Simulation summary

gas-phase dissociative ionization e⁻ + SiH2(PMe3) → SiH(PMe3) + H⁺ + 2 e⁻ by r2SCAN-D4//ωB97X-D3(BJ) (remark: not checked against measurements) => thermochemical threshold E_th(0 K) 16.70 eV
aqueous cleavage of the As-O bond of As(OH)2-OAs(OH)2 (a cluster model of the native oxide of a III-V compound of As) by OH⁻, 3 additional explicit water molecules, 1 M etchant, associative mechanism by ωB97M-V/SMD//B3LYP-D4 (remark: this method missed its lab check) => Gibbs free energy of association of the separated reactants into the reactant complex at 25 °C -8.7 kJ/mol, Gibbs free energy of the first transition state (As-O bond formation) relative to the separated reactants at 25 °C 37.2 kJ/mol, ΔG(separated reactants → intermediate adduct) at 25 °C 33.1 kJ/mol, ΔG of TS2 vs. separated reactants (As–O cleavage, 25 °C) 43.9 kJ/mol, free energy of the product complex with respect to the isolated reactants at 25 °C -10.2 kJ/mol
Si dangling bond (backed by two Si and one O) with added H near the interface of HfO2/SiO2 on Si(001), interface 4 (lower Si(001) face in contact with SiO₂), 0.5 Å into the Si by HISS (remark: one site in one model; shallow levels aren't counted; a lower structure may be missing) => stable charge state throughout the Si band gap 0.00 e
gas-phase reaction TiI4 → TiI3 + I by a collision-limit estimate on r2SCAN-D4//PBE0-D3(BJ) (remark: not checked against measurements) => log10 of the upper limit to the high-pressure-limit rate constant (s⁻¹) at 200 °C -10.7, log10 of the upper limit to the high-pressure-limit rate constant (s⁻¹) at 300 °C -5.8, log10 of the upper limit to the high-pressure-limit rate constant (s⁻¹) at 400 °C -2.3
tetragonal (P4mm) PbTiO₃(001) sandwiched between RuO₂-terminated SrRuO₃(001) electrodes under short-circuit conditions, 17 cation planes thick, ending in PbO, cubic perovskite SrRuO3 strained to fit the film, abrupt single-domain model, with Sr in place of all the outermost cations at its top interface, polarized away from the top interface by PBEsol on r2SCAN+rVV10 geometries (remark: the same calculation in HSE06 missed its lab check; sensitive to spin; a band edge is near the Fermi level in r2SCAN+rVV10, so carriers may spill into the film) => conduction-band offset from the electrode Fermi level (P away from the interface) 1.30 eV, electron barrier Φ_e at the interface with positive bound polarization charge -0.01 eV, φ_Bp at the interface where P points from the electrode into the film 0.30 eV, hole barrier height for polarization directed toward the interface 1.61 eV
substitutional Cu on the Se site in freestanding 2H-MoSe₂ monolayer by r2SCAN+rVV10 (remark: a lower bound, as the guest's own compounds aren't counted; not checked against measurements) => E_form of the neutral defect, Mo-rich, Cu reference: fcc bulk 2.55 eV, E_form of the neutral defect, Se-rich, Cu reference: fcc bulk 3.57 eV
perovskite SrTiO₃ supercell of 8 formula units with 1 Ti vacancy and 2 O vacancies, stress-free P1 cell, most stable ordering found, pseudocubic frame with a ≤ b ≤ c by LDA (remark: not checked against measurements; the cell is polar, so this may be a frozen ferroelectric's response; omits the quantum motion that keeps real SrTiO3 non-polar; includes local shifts around the defects) => point-charge polarization with formal ionic charges 12.3 μC/cm²
reaction ReO₂Cl(g) + e⁻ → ReOCl⁻(g) + O(g) by B2GP-PLYP-D3(BJ)//ωB97X-D3(BJ) (remark: not checked against measurements) => thermochemical threshold E_th(0 K) 4.88 eV
a single Mo adatom on Mo(110), unreacted with the surface by RPBE (remark: the same calculation in r2SCAN+rVV10 missed its lab check) => −E_ads, relative to the free atom (positive for stable adsorption) 4.71 eV
tetragonal (P42/nmc) ZrO₂ co-doped with 3.12 at.% Sc and 3.12 at.% V (cation basis), fully relaxed Zr₃₀ScVO₆₄ supercell, one special quasi-random structure by LDA (remark: not checked against measurements) => orientationally averaged ε_∞ 5.65
Si0.5Ge0.5(100)-(2×1), with one H on each dimer atom, then modified (added HF: 4.9 per nm²), recoil ejection of F from the surface, kick along the outward normal to the F atom, which has 1 F-Si bond to the surface and is outermost, 1.22 nm² cell at 0 K, one trajectory after a recoil of 7.923 eV by r2SCAN molecular dynamics => backward pull on the F atom 6.27 fs into the trajectory 4.60 eV/Å, backward pull on the F atom 13.78 fs into the trajectory 3.54 eV/Å, backward pull on the F atom 22.68 fs into the trajectory 2.47 eV/Å, backward pull on the F atom 33.18 fs into the trajectory 1.30 eV/Å, backward pull on the F atom 46.68 fs into the trajectory 0.71 eV/Å, backward pull on the F atom 63.18 fs into the trajectory 0.44 eV/Å
unsupported (1̄01) nanosheet comprising 8 cationic layers of m-HfO₂ (P21/c), 1 O removed per 35 Å² of each surface, with 2 Cl added in place of each by r2SCAN+rVV10 (remark: not checked against measurements) => γ_surf (mean of both faces, relative to the crystal and free HCl and H2O at 0 K) 0.75 J m-2, ΔE vs. bulk m-phase (P21/c) and free HCl and H₂O at 0 K 203.8 meV per cation, ΔE per O → 2 Cl exchange vs. the bare slab (HCl in, H₂O out, negative if favorable) -2.375 eV, abs(E_vac(top face) − E_vac(bottom face)) 0.00 eV, change in ionization potential relative to the bare film (from the bulk VBM, averaged over both surfaces) 1.94 eV